Computed values

According to r²SCAN, an O vacancy holding one H in amorphous InGaZnO4 of low density (5.53 g/cm³) (charge -1, with H bonded to Zn at 1.75 Å, In at 1.80 Å, and 2.67 Å from the nearest O) (remark: a learned potential made the glass; this method's wavenumbers just missed their lab check) has a highest harmonic vibrational frequency of H of 1610 cm-1 and a Bader charge of H of -0.41 e.
According to r²SCAN, H interstitial in amorphous In-Ga-Zn-O (In:Ga:Zn = 3:2:1) (H bound to a pair of In atoms at distances of 1.87 and 2.00 Å, q = -1, no O closer to H than the one at 2.47 Å) (remark: a learned potential made the glass; this method's wavenumbers just missed their lab check) has a highest harmonic vibrational frequency of H of 1394 cm-1 and a Bader charge of H of -0.45 e.
At the r²SCAN level, one H sitting in an O vacancy of amorphous In-Ga oxide having In:Ga = 3:1 (charge: -1, H–Ga bond: 1.58 Å, H–In bond: 1.94 Å, nearest O to H: 2.50 Å) (remark: a learned potential made the glass; this method's wavenumbers just missed their lab check) shows a highest harmonic vibrational frequency of H of 1906 cm-1 and a Bader charge of H of -0.42 e.
At the r²SCAN level, an O vacancy holding one H in amorphous Ga2O3 (charge +1, with H bonded to Ga at 1.65 Å, Ga at 1.73 Å, and 2.40 Å from the nearest O) (remark: a learned potential made the glass; this method's wavenumbers just missed their lab check) shows a highest harmonic vibrational frequency of H of 1754 cm-1 and a Bader charge of H of -0.49 e.
According to r²SCAN, one H sitting in an O vacancy of amorphous In-Ga oxide having In:Ga = 1:2 (charge: +1, H–In bond: 1.83 Å, H–Ga bond: 2.08 Å, nearest O to H: 2.44 Å) (remark: a learned potential made the glass; this method's wavenumbers just missed their lab check) has a highest harmonic vibrational frequency of H of 1464 cm-1 and a Bader charge of H of -0.47 e.
According to r²SCAN, an O vacancy holding one H in amorphous In-Ga-Zn oxide (In:Ga:Zn = 5:1:6) (charge -1, with H bonded to In at 1.81 Å, In at 2.19 Å, and 2.65 Å from the nearest O) (remark: a learned potential made the glass; this method's wavenumbers just missed their lab check) has a highest harmonic vibrational frequency of H of 1508 cm-1 and a Bader charge of H of -0.42 e.